DFT results

YFeB2 (Pnma) was studied in r²SCAN (remark: metallic, and in good metals electrons carry most of the heat), where its K/μ equals 1.19, its longitudinal sound velocity vL equals 6.98 km/s, its transverse sound velocity equals 4.40 km/s, its mean acoustic wave velocity equals 4.84 km/s, its Debye temperature (ΘD) equals 632 K and its minimal lattice thermal conductivity (k_min) equals 1.7 W/m·K.